{"compound": "Ge4 Si1 Sn1", "space_group": "P3m1, #156", "system": "(112̄0) slab, 4.1 Å film, hydrogen-capped", "method": "r2SCAN+D3(BJ)-ATM", "ionization potential [eV]": 5.05}
{"compound": "V3B4", "space_group": "Immm", "system": "(100) surface, 7.4 Å film", "method": "DFT (PBEsol)", "density of states within about 0.2 eV of the Fermi level [states/eV per atom]": 0.439}
{"compound": "Hf1 O4 Zn2", "space_group": "Fd3̄m, #227", "method": "DFT (PBEsol)", "static dielectric constant": 12.5}
{"compound": "Cd1 S1 Se1 Zn1", "space_group": "P3m1, #156", "system": "bromine atom occupying a sulfur lattice site (BrS) (next to 4 Zn), 25% Br", "method": "DFT (PBE)", "lattice constant a [Å]": 4.195, "lattice constant c [Å]": 13.86, "mean distance from the doped site to its 4 nearest neighbours [Å]": 2.735, "change in volume per atom [%]": 6.456}
{"compound": "Al1 Ga1 O6 Te1", "space_group": "P4̄2₁m, #113", "system": "(1 0 0) slab, 4.6 Å film", "method": "r2SCAN meta-GGA", "surface energy [J/m2]": 1.29}
{"compound": "Hf1 O8 Ti2 Zr1", "space_group": "P1, #1", "method": "MACE-MPA-0+D3(BJ) (machine-learned potential)", "energy of mixing from HfTiO4 and ZrTiO4 in the P21 structure [meV/atom]": 0.923}
{"compound": "Ge2 Se1 Te1", "space_group": "Cm, #8", "method": "HSE06@PBE", "theoretical smallest direct gap [eV]": 1.005}
{"compound": "rock-salt VC", "space_group": "Fm3̄m, #225", "system": "(0 0 1) slab, 8.3 Å film", "method": "DFT (PBE)", "density of states within about 0.2 eV of the Fermi level [states/eV per atom]": 0.606}